clean Ge(111)-2×2 with adatoms, reaction GeH3SiH3(g) → GeH2SiH3* + H* (dissociative adsorption; GeH2SiH3 goes to the Ge rest atom and H to the Ge adatom) at an adatom and the nearest rest atom (bare Ge and bare Ge), 1.66 nm² cell; r2SCAN+rVV10 (remark: not checked against measurements); adsorption energy before reaction (negative if bound) -0.37 eV; reaction energy (from the separated reactants to the product) -1.23 eV
α-cristobalite SiO2(101) with 4.9 F per nm², ligand transfer F* + WCl6 → Cl* + WFCl5, which hands Cl to a top Si atom (originally bonded to 3 O and 1 F), 1.63 nm² cell; ωB97M-V//r2SCAN+rVV10 (remark: not checked against measurements); adsorption energy before reaction (negative if bound) -0.46 eV; reaction energy (from the separated reactants to the separated products) 0.22 eV; reaction energy (from the separated reactants to the adsorbed products, before desorption) -0.24 eV; desorption energy of the gaseous product 0.46 eV
β-Si₃N₄(0001) with 6.0 NH and 6.0 Si-H per nm², etch step (*N)2(*NH)SiH + HF(g) → (*N)(*NH)SiHF + *NH (HF breaking the Si-N back bond (to *N)), 1.50 nm² surface cell; RPBE//r2SCAN+rVV10 (remark: not checked against measurements); adsorption energy before reaction (negative if bound) -0.13 eV; reaction energy (from the separated reactants to the product) 0.58 eV; reaction energy (from the separated reactants to the product, at the best site found) -0.14 eV
otherwise hydrogen-covered silicon (001)-(2×1) surface, reaction GeH3SiH3(g) → GeH2SiH3* + H* (dissociative adsorption) at neighbouring atoms of two dimers in one row (bare Si and bare Si), 2.36 nm² surface cell; r2SCAN+rVV10 (remark: not checked against measurements); adsorption energy before reaction (negative if bound) -0.42 eV; reaction energy (from the separated reactants to the product) -2.75 eV
hydroxylated β-Ga₂O₃(010) with a terminal-OH coverage of 5.8 per nm² and a bridging-OH coverage of 5.8 per nm², reaction O-GaMe2* + H2O2 → O-GaMe(OMe)* + H2O (oxidant's insertion; following O-H* + GaMe3 → O-GaMe2* + CH4; the grafted Ga is bonded to one O and one OH of the surface), 1.37 nm² surface cell; r2SCAN+rVV10 (remark: not checked against measurements); adsorption energy before reaction (negative if bound) -1.07 eV; reaction energy (from the separated reactants to the separated products) -4.11 eV; reaction energy (from the separated reactants to the separated products, at the best site found) -4.19 eV; reaction energy (from the separated reactants to the adsorbed products, before desorption) -4.97 eV; desorption energy of the gaseous product 0.86 eV